First-principles data

Task: estimate the optB88-vdW//rev-vdW-DF2 result for Rh(hfac)(CO)2 adsorbed on Rh(111) precovered with 11.4 Al per nm² (1.57 nm² cell, hfac: hexafluoroacetylacetonate) (remark: the same calculation in rev-vdW-DF2 missed its lab check on clean surfaces; the surface itself rearranges; it may split as it lands; the layer has a lower arrangement that the search missed; the search may have missed a lower arrangement of the layer; it binds differently on the clean surface).
Answer: coverage-induced change in adsorption energy from the clean surface (positive if weaker) -2.19 eV

Q: What does RPBE//rev-vdW-DF2 give for CH₂OH(ads) on Ru(0001) (1.9 CH3C5H4/nm² preadsorbed) (1.59 nm² cell) (remark: the same calculation in rev-vdW-DF2 missed its lab check on clean surfaces; the clean surface's cell may differ in width)?
A: The coverage-induced change in adsorption energy from the clean surface (positive if weaker) is 0.18 eV.

Q: What does optB88-vdW//rev-vdW-DF2 give for Mo((CH3)3CN)2(N(CH3)2)2 adsorbed on Mo(321) precovered with 9.0 NH per nm² (1.67 nm² cell) (remark: the same calculation in rev-vdW-DF2 missed its lab check on clean surfaces; the layer rearranges into a higher form than its reference, and a lower one may exist; it may split as it lands; an adsorbed state may be short-lived; the search may have missed a lower arrangement of the layer)?
A: The coverage-induced change in adsorption energy from the clean surface (positive if weaker) is 2.29 eV.